Al5P2AsSb2 (R3m) by r2SCAN+SOC -> formation enthalpy -0.46 eV/atom
Pb1 Sn5 Te6 (C2/m, monoclinic) by PBEsol -> formation enthalpy -0.30 eV/atom
Al1 Fe2 Ni2 (R-3m, rhombohedral) by HSE06 -> formation enthalpy -0.31 eV/atom
MgAu2F8 (C2/m) by r2SCAN+D3(BJ) -> formation enthalpy -1.89 eV/atom
Al2 B1 La1 Os2 (P4/mmm, tetragonal) by HSE06 (remark: doubtful: it includes the strain energy of another functional's geometry) -> formation enthalpy -0.64 eV/atom
Ga7P4Sb3 (R3m) by PBEsol -> formation enthalpy -0.21 eV/atom
SrAg2Te2 (P-3m1) by PBEsol -> formation enthalpy -0.70 eV/atom
Cr1 Ta3 V1 W1 (Imm2, orthorhombic) by SevenNet-0 (machine-learned potential) -> formation enthalpy -0.06 eV/atom
Al3 Ga3 Ni4 V2 (I4/mmm, tetragonal) by HSE06 -> formation enthalpy -0.50 eV/atom
CaRu3SnGe (P-6m2) by PET-OMat-S (machine-learned potential) -> formation enthalpy -0.09 eV/atom
Fe3 Ge2 Mn1 Ni2 (Fmmm, orthorhombic) by MACE-MPA-0 (machine-learned potential) -> formation enthalpy -0.12 eV/atom
Pb3Si11 (I-4m2) by r2SCAN -> formation enthalpy 0.25 eV/atom